Simulation summary

compound & symmetry & system & functional & remark & direct multiphonon capture cross-section at 300 K (hole capture at charge -1) [cm²] \\
\hline
monoclinic HfO2 & P21/c & Ba on Hf's site, net spin 0 μB at charge 0 and 1 μB at charge -1 & DD-r2SCAN + one-dimensional multiphonon theory with HSE06 coupling & one charge is never the lowest (negative U); the host also self-traps holes; from an extrapolated curve; other routes probably dominate; such values missed their lab check badly, and real capture can be far faster & 3e-15 \\